Calculated properties

Formula & Space group & System & Functional & Remark & Result \\
\hline
In3P2As & C2221 & - & PBE+D3 & doubtful: it includes the strain energy of another functional's geometry & enthalpy of formation -0.2 eV/atom \\
InTe & Fm-3m & at 1 GPa & PBE & - & D(E) averaged from about 0.2 eV below to about 0.2 eV above E$_{F}$ 0.489 states/eV per atom \\
Ga$_{2}$Al$_{2}$BP$_{5}$ & R3m & uniaxially strained by -1.5% along [11-20] & r2SCAN & - & hole eff. mass (directional harmonic avg.) 0.295 m₀ \\
YScInN$_{3}$ & P3m1 & biaxially strained by -1.6% in the (10-10) plane & optB88-vdW & - & calculated minimum vertical band gap 2.010 eV \\